Calculated properties

With DFT-PBE, we obtain for LaScAl2O6 (P-3m1, No. 164) (+1% (10-10) biaxial strain) an average electron effective mass of 0.41 m0.